First-principles data

bare (111)-oriented iridium surface, ordered monolayer of the carboxylic acid C7H5F9O2 (R-COOH → RCOO* + ½ H2, R = 1H,1H,2H,2H-perfluorohexyl), 2.24 molecules/nm², 1 per cell
functional: optB88-vdW on rev-vdW-DF2 geometries
remark: not checked against measurements; noisy by about 0.05 eV
work function Φ of the uncoated substrate: 5.78 eV